Computed values

At the r2SCAN+U level, Ca3Mn2O7 [Cmcm] shows an average electron effective mass of 0.56 m₀. According to DFT-r2SCAN, BaIrAl2 [R3m] has a width of the hyperbolic region of 0.08 eV and a mean imaginary part of the interband dielectric function from 800 to 2500 nm of 30. According to r2SCAN+rVV10 shifted to the HSE06 gap, C17H13N [C2/c] has a refractive index extrapolated to infinite wavelength of 1.86, an ion-clamped dielectric constant of 3.47, a real refractive index (589 nm) of 1.93, an optical birefringence (λ → ∞) of 0.471, a birefringence (λ = 589 nm) of 0.554 and an Abbe number Vd of 16. At the r2SCAN+rVV10 shifted to the HSE06 gap level, K2LiScBr6 [Fm-3m] shows a refractive index extrapolated to infinite wavelength of 1.82, an ion-clamped dielectric constant of 3.31, a real refractive index (589 nm) of 1.87, an Abbe number Vd of 24, an E_onset (direct absorption, α = 1/μm) of 4.44 eV and a calculated onset energy in excess of the band gap Eg of 0.11 eV. At the DFT-r2SCAN level, ZrVAs [P21/m] shows a net spin moment of 0.00 μB per atom. At the DFT-r2SCAN level, Y2WC2 [P4_2/mnm] shows an unscreened Drude plasma energy of 2.32 eV, a lowest principal unscreened plasma frequency of 1.99 eV, a lowest plasmon excitation energy of 16.94 eV, a solar absorptance of an opaque sample of 53 %, a daylight transmittance of a 10 nm film of 37 % and a width of the hyperbolic region of 0.00 eV. According to DFT-r2SCAN, Zr3Ni3Bi4 [I-43d] has an enthalpy of formation of -0.38 eV atom⁻¹. According to DFT-r2SCAN, Mg4Au3Bi [R-3m] has an avg. Bader charge (Mg) of 1.60 e, an avg. Bader charge (Au) of -1.63 e and an avg. Bader charge (Bi) of -1.51 e. At the r2SCAN+rVV10 level, Sn3P2Se6 [P-3] shows an enthalpy of formation of -0.21 eV atom⁻¹. According to r2SCAN+SOC, Ca6ZrSe8 [Fm-3m] has a SOC-induced spin-splitting parameter α (conduction band) of 0.00 eV Å. According to r2SCAN+rVV10, SrAs2 [Imma] has a distance between nearest arsenic atoms of 2.47 Å and a closest Sr–As contact distance of 3.27 Å. At the DFT-r2SCAN level, MgPdPt3 [P2_1/m] shows a zz component of the Mg electric-field-gradient tensor in its principal axis system of -0.30 ×10²¹ V/m², an asymmetry parameter η of the Mg EFG tensor of 0.45, an absolute value of eQV_zz/h at the magnesium nucleus of 1.46 MHz, a highest-frequency Mg NQR line of 0.422 MHz, a zz component of the Pd electric-field-gradient tensor in its principal axis system of 2.99 ×10²¹ V/m² and an asymmetry parameter η of the Pd EFG tensor of 0.42. At the DFT-r2SCAN level, Ca3Ir2Cu2Si4 [Immm] shows a worst-axis ρ0λ of 76.4 ×10⁻¹⁶ Ω m². At the r2SCAN+rVV10 shifted to the HSE06 gap level, Tl2PuBrCl4 [R-3m] shows a n(E ⊥ c) at 589 nm of 1.97 and a c-axis refractive index at 589 nm of 1.95. At the r2SCAN+rVV10 shifted to the HSE06 gap level, CdBeTe2 [Pmc2_1] shows a calculated onset energy in excess of the band gap Eg of 0.44 eV, an E_onset (direct absorption, α = 10/μm) of 3.49 eV, a direct absorption coefficient at 589 nm of 0.00 per μm and an ideal solar cell efficiency for a 0.5 μm thick absorber with direct absorption only of 8.5 %. At the r2SCAN+U+rVV10 level, CoSb2O3Cl2 [P-1] shows a zz component of the Co electric-field-gradient tensor in its principal axis system of -6.92 ×10²¹ V/m², an asymmetry parameter η of the Co EFG tensor of 0.58, an absolute value of eQV_zz/h at the cobalt nucleus of 70.3 MHz and a highest-frequency Co NQR line of 14.5 MHz. According to DFT-r2SCAN, PdCu6Ga [P-6m2] has an enthalpy of formation of -0.10 eV atom⁻¹. According to r2SCAN shifted to the HSE06 gap, RbLiWO4 [Cc] has an E_onset (direct absorption, α = 1/μm) of 6.79 eV, a calculated onset energy in excess of the band gap Eg of 0.33 eV, an E_onset (direct absorption, α = 10/μm) of 6.85 eV, a direct absorption coefficient at 589 nm of 0.00 per μm and an ideal solar cell efficiency for a 0.5 μm thick absorber with direct absorption only of 0.0 %. At the DFT-r2SCAN level, MgMn2Pd9 [P4/mmm] shows a plasma frequency of 4.26 eV, a √⟨v_F²⟩ of 3.40 ×10⁵ m/s, a ρλ of 11.4 ×10⁻¹⁶ Ω m², a lowest free-carrier plasma energy of 3.49 eV, a largest intraband plasma frequency of 4.60 eV and a resistivity scaling figure of merit ρλ for the best axis of 9.82 ×10⁻¹⁶ Ω m². According to DFT-r2SCAN, Zn2SnSiP4 [I-4] has a rate of change of the band gap with pressure of -11.9 meV/GPa, a calculated bandgap volume deformation potential αV of 0.98 eV, a calculated logarithmic volume derivative of the minimum direct bandgap of 1.32 eV and an inverse volume compressibility of 82.5 GPa. At the DFT-HSE06 level, ordered SI0.5Cl0.5 [P-1] shows a calculated smallest direct band-gap energy Eg,dir of 2.19 eV, a calculated electronic band gap Eg with SOC included of 2.03 eV and a calculated direct band gap with SOC of 2.20 eV. According to r2SCAN+rVV10, In3SbTe2 [Immm] (remark: metallic, and in good metals electrons carry most of the heat) has an electronic thermal conductivity at room temperature from the Wiedemann–Franz law (r2SCAN) of 41 W/(m K), a Pugh ratio (K/G) of 2.02, a longitudinal wave velocity of 3.58 km s⁻¹, a speed of sound (transverse waves) of 1.96 km s⁻¹, a vm of 2.18 km s⁻¹, a ΘD of 212 K and a minimum lattice thermal conductivity of 0.44 W/(m K). According to DFT-r2SCAN, HfVPd14 [P4/mmm] has a 5d-projected local density of states at the Fermi level per eV per hafnium atom of 0.28, a 3d-projected local density of states at the Fermi level per eV per vanadium atom of 1.77 and a 4d-projected local density of states at the Fermi level per eV per palladium atom of 0.84. At the DFT-r2SCAN level, Sr2Ni2In3 [C2/m] shows an elastic constant C44 of 45.0 GPa, an elastic constant C55 of 26.5 GPa, an elastic constant C66 of 25.7 GPa, an elastic constant C15 of -2.3 GPa, an elastic constant C25 of 4.4 GPa and an elastic constant C35 of 12.3 GPa.